Calculated properties

Compound; Space group; Case; Method; ¹³C Fermi contact term a [MHz]; Dipolar ¹³C hyperfine coupling constant T (A∥ = a_iso + 2T) [MHz]; net unpaired spin inside the atomic Voronoi polyhedron [electrons]
C; Fd-3m; Mg on C's site next to a vacancy of C, charge -3, spin 1/2, about Ci symmetry, nucleus: C with 3 C at 1.49 to 1.51 Å and 1 Mg at 2.07 Å, with the most spin, mean of 2 alike; DD-PBE0 on HSE06 geometries; 80.1; 23.6; 0.205